First-principles data

| formula | space group | case | functional | remark | result | observed |
|---|---|---|---|---|---|---|
| Ta2In | I4/mmm | - | r²SCAN+SOC | - | density of states N(E) averaged over approximately E<sub>F</sub> ± 0.2 eV 0.716 states/eV per atom; mean carrier speed at the Fermi energy 3.870 10⁵ m/s | - |
| GaRu<sub>3</sub>C | Pm-3m | - | WC | - | density of states N(E) averaged over approximately E<sub>F</sub> ± 0.2 eV 1.017 states/eV per atom | - |
| In<sub>5</sub>Y<sub>3</sub> | Cmmm | - | r2SCAN | - | density of states N(E) averaged over approximately E<sub>F</sub> ± 0.2 eV 0.459 states/eV per atom; Voigt–Reuss–Hill shear modulus 33.18 GPa; E<sub>VRH</sub> 84.16 GPa; ν<sub>VRH</sub> 0.268; isotropic aggregate V<sub>P</sub> 3.923 km s⁻¹; isotropic aggregate V<sub>S</sub> 2.208 km s⁻¹ | - |
| Sn<sub>3</sub>PdP<sub>4</sub> | I-42m | - | PBEsol | - | density of states N(E) averaged over approximately E<sub>F</sub> ± 0.2 eV 0.097 states/eV per atom | - |
| CoIrMo<sub>2</sub> | P4/mmm | - | PBEsol | - | density of states N(E) averaged over approximately E<sub>F</sub> ± 0.2 eV 0.588 states/eV per atom; mean carrier speed at the Fermi energy 5.587 10⁵ m/s; Voigt–Reuss–Hill shear modulus 157.6 GPa; E<sub>VRH</sub> 404.3 GPa; elastic stiffness constant C<sub>11</sub> 423.1 GPa; elastic stiffness constant C<sub>12</sub> 270.8 GPa | - |
| Al<sub>4</sub>Cu<sub>2</sub>Co | C2/m | biaxially strained by +2% in the (001) plane | LDA | - | density of states N(E) averaged over approximately E<sub>F</sub> ± 0.2 eV 0.527 states/eV per atom | - |
| HgTe | P6<sub>3</sub>/mmc | pressure: 1 GPa | PBEsol | - | density of states N(E) averaged over approximately E<sub>F</sub> ± 0.2 eV 0.510 states/eV per atom | - |
| PdMn | P4/mmm | - | PBEsol | not the ground state | density of states N(E) averaged over approximately E<sub>F</sub> ± 0.2 eV 0.481 states/eV per atom; mean carrier speed at the Fermi energy 5.572 10⁵ m/s; spin polarisation near the Fermi level -39.90 %; maximum local spin moment 3.928 Bohr magnetons | PdMn (CuAuI type, P4/mmm): ordered moment = 4.4 μB (for Mn, 298 K, neutron diffraction) |